Calculated properties

HSE06 predicts that KCd2Zn2P3 (space group R-3m) has a calculated band gap of 0.25 eV.